A slab cut parallel to the (001) plane of Sc2InN3 (scandium indium nitride) (thickness ≈ 10 Å, indexed as {110} in the underlying cubic cell, Y substituted for the outermost Sc) was studied in r²SCAN, where its VBM depth below vacuum equals 2.86 eV.

The (11-20) surface of hexagonal SiSn (P63mc, hexagonal) (8.5 Å thick hydrogen-passivated film) was studied in HSE06@PBE, where its VBM depth below vacuum equals 5.07 eV.

Within PBE, a two-dimensional crystal of SnPt2S3Se3 (remark: doubtful) is found to have a VBM depth below vacuum of 5.65 eV.

The (100) surface of orthorhombic LiSbF2Br2 (Pmn21, orthorhombic) (slab thickness = 3.9 Å) was studied in PBE0@PBE, where its VBM depth below vacuum equals 7.85 eV.

A slab cut parallel to the (001) plane of silver monochloride (~11 Å thick, outermost Ag replaced by Na) was studied in PBE0@PBE, where its VBM depth below vacuum equals 6.17 eV.

Within PBEsol, the (100) surface of orthorhombic Al3N2As (Imm2, orthorhombic) (slab thickness = 9.9 Å) is found to have a VBM depth below vacuum of 5.21 eV.

Within PBEsol, a two-dimensional crystal of SnGeS4 is found to have a VBM depth below vacuum of 6.48 eV.

A two-dimensional crystal of Sn3SSe5 was studied in r²SCAN+SOC (remark: doubtful), where its VBM depth below vacuum equals 6.44 eV.